First-principles data

cubic PbInPtNa (#216), (110) facet, 9.7 Å thin film / DFT (PBEsol) / surface energy σ 0.23 J/m^2